monoclinic (P21/c) HfO2 with S on 1.56% of the anion sites, stress-free, Hf32O63S cell; r2SCAN+rVV10 (remark: not checked against measurements); mean high-frequency relative permittivity 4.70
a-InZnO (In:Zn = 2:1), Zn atom (bonded to 5 O; 3.63 Å from the defect) at an O vacancy (charge +2; the missing O was bonded to 4 In; nearest metals In at 2.4 Å, In at 2.4 Å, In at 2.7 Å, In at 2.9 Å and Zn at 3.6 Å); LAK on r2SCAN geometries (remark: such values missed their lab check; a learned potential made the glass); C_Q(⁶⁷Zn) 29.5 MHz
baddeleyite (ZrO₂), vanadium at the Zr position, charge 0, spin 1/2, about C1 symmetry, nucleus: Zr with 7 O at 2.07 to 2.28 Å, 3.31 Å from the atom with the most spin; hybrid DFT (HSE06) (remark: hardly checked against measurements for such a metal; the isotropic part lacks core polarization); ⁹¹Zr anisotropic hyperfine coupling constant b (A∥ = a + 2b) -0.78 MHz
B4 ZnO, complex of H in an interstitial position and F at the O position, net magnetization 1 μB (q = +1), 0 μB (q = 0); DFT (r2SCAN) (remark: one charge is never the lowest (negative U); the pair isn't bound at some charges; one vibration describes it poorly; from an extrapolated curve; such values missed their lab check); Huang–Rhys factor on the q = +1 potential energy surface, starting from the q = 0 structure 26
low-cristobalite SiO₂(101) with 4.9 single silanol groups per square nanometre, reaction O-Mg(EtCp)* + O3 → O-Mg(EtCpO3)* (oxidant's insertion; following O-H* + Mg(EtCp)2 → O-Mg(EtCp)* + EtCpH; the grafted Mg is bonded to one O and one OH of the surface), cell cross-section 1.63 nm² parallel to the surface; transition-state theory on HSE06-D3(BJ)//r2SCAN+rVV10 (remark: not checked against measurements; one determinant describes ozone poorly); log10(rate/s⁻¹) per free site from the gas at 1 Torr, 100 °C -2.3; log10(rate/s⁻¹) per free site from the gas at 1 Torr, 200 °C -1.6; log10(rate/s⁻¹) per free site from the gas at 1 Torr, 300 °C -1.1; log10(rate/s⁻¹) per free site from the gas at 1 Torr, 400 °C -0.8; base-10 logarithm of the rate constant (s⁻¹) at 100 °C, with the adsorbed state as the initial state 5.6; base-10 logarithm of the rate constant (s⁻¹) at 200 °C, with the adsorbed state as the initial state 6.9
Ni2Al3 (space group P-3m1), Zr migration by the vacancy mechanism, on Ni's site, paired with a vacancy of Ni; DFT (r2SCAN); Bader charge on Zr at the saddle point 1.04 e; magnetic moment of Zr at the transition state 0 Bohr magnetons; saddle-point relaxation volume 17.3 Å^3; closest Zr-Al contact in the saddle-point configuration 2.62 angstrom; closest Zr-Ni contact in the saddle-point configuration 2.63 angstrom
HfB₂ (space group P6/mmm), N in an interstitial position, most stable position, N coordination: 2 B; DFT (r2SCAN); q_Bader(N) -2.30 e; V_Bader(N) 9.6 Å^3
monoclinic HfO2 (space group P21/c), La on Hf's site next to interstitial Cu, charge 0; DFT (r2SCAN) (remark: such values missed their lab check); initial-state O 1s BE shift vs. pristine bulk (one atom at 1.6 Å from the defect center, lower-valued of 2 distinct environments there) 0.00 eV; initial-state O 1s core-level shift (CLS, binding-energy scale) from pristine bulk for one atom in the shell 1.6 Å from the defect center, higher in value of the shell's 2 site classes 0.30 eV; initial-state O 1s core-level shift ΔE_B with respect to the perfect crystal for the atom at 2.4 Å from the defect centre -0.24 eV; initial-state O 1s core-level shift ΔE_B with respect to the perfect crystal for the atom at 2.6 Å from the defect centre -0.22 eV; initial-state O 1s core-level shift ΔE_B with respect to the perfect crystal for the atom at 2.7 Å from the defect centre 0.44 eV; initial-state O 1s BE shift vs. pristine bulk (one atom at 3.2 Å from the defect center, lower-valued of 2 distinct environments there) -0.23 eV
dissociation of adsorbed CH₃OH into adsorbed CH₃ and adsorbed OH on Mo(321) bearing 1.8 acetylacetonate ligands per nm², 1.67 nm² cell, acac: acetylacetonate; r2SCAN+rVV10//rev-vdW-DF2 (remark: the same calculation in rev-vdW-DF2 missed its lab check on clean surfaces' barriers; the layer has a lower arrangement that the search missed; the program warned about an electronic state; any barrier to entering the layer is left out); TS energy vs. gas-phase reactant -0.42 eV
Pt_3/Ge(100)-p(2×2), clean, asymmetric dimers, most stable isomer identified, with any surface reaction; DFT-PBEsol (remark: the same calculation in r2SCAN+rVV10 missed its lab check; an atom lies within the surface; it reacts with the surface, and a lower structure may well be missing); E_b/n relative to isolated adatoms (positive = attractive) 0.09 eV
Ti (space group P6₃/mmc), open step along [1-100] on the (0001) surface, unreconstructed monolayer-high steps modeled by a (112̄9) vicinal slab with 6.5 Å terraces, mean value for the two steps that alternate, site-averaged over Ti having 9 neighbors within a radius of 3.41 Å; DFT-PBEsol; outward displacement from the bulk position normal to the vicinal surface 0.02 angstrom; mean bond strain with respect to the bulk crystal 0.0 %; centre of the occupied d band (ε_d − E_F) -1.08 eV
Sr-Ge codoped zincblende AlN with 25% and 25% of the cations replaced, respectively, fully relaxed, single Al₂₄Sr₁₂Ge₁₂N₄₈ SQS; r2SCAN+rVV10 (remark: not checked against measurements); a 4.670 angstrom
Y/W co-substituted HfO₂ (monoclinic, P21/c) with cation fractions of 6.25% and 3.12%, respectively, fully relaxed, single Hf₂₉Y₂WO₆₄ SQS; HSE06 on r2SCAN+rVV10 geometries (remark: not checked against measurements); calculated bandgap energy (counting any defect levels) 3.83 eV
Ru(acac)3* → Ru(acac)2* + acac* on Si-precovered Ru(0001) (12.6 Si/nm²), 1.59 nm² cell, acac: acetylacetonate; r2SCAN+rVV10//rev-vdW-DF2 (remark: the same calculation in rev-vdW-DF2 missed its lab check on clean surfaces' barriers; the layer has a lower arrangement that the search missed; the search may have missed a lower arrangement of the layer; the path may rise further; only an estimate, as no saddle converged); TS energy vs. gas-phase reactant -0.34 eV
isolated Co adatom at the A-type step (square microfacet) of Zn(0001); r2SCAN+rVV10 (remark: this method missed its lab check on metal adatoms; the adatom is metastable, as it's lower once it enters or rearranges the surface); E_ads at the step foot (vs. free atom, negative = bound) -3.608 eV
isolated Zr atom on TiN(111) precovered with 1 ML of NH at the next-layer N positions; transition-state theory on rev-vdW-DF2 with r2SCAN+rVV10's prefactor (remark: the same calculation in r2SCAN+rVV10 missed its lab check on barriers; the adatom is metastable, as it's lower once it enters or rearranges the surface; it has partly or wholly broken a bond of the surface; an idealized termination); jump rate per path along the easiest diffusion direction at 25 °C 5.4e-10 s⁻¹; jump rate per path along the easiest diffusion direction at 100 °C 1.5e-05 s⁻¹; jump rate per path along the easiest diffusion direction at 250 °C 1.7 s⁻¹; jump rate per path along the easiest diffusion direction at 400 °C 1100 s⁻¹